Simulation summary

gaseous XeF2, name: xenon difluoride / binary-encounter-Bethe (BEB) theory on G0W0 levels//ωB97X-D3(BJ) (remark: not checked against measurements) / electron-impact ionization rate coefficient (Maxwellian electrons, kT = 2 eV) 4.6e-17 m³/s / electron-impact ionization rate coefficient (Maxwellian electrons, kT = 3 eV) 5.9e-16 m³/s / electron-impact ionization rate coefficient (Maxwellian electrons, kT = 5 eV) 5.4e-15 m³/s / electron-impact ionization rate coefficient (Maxwellian electrons, kT = 10 eV) 3.6e-14 m³/s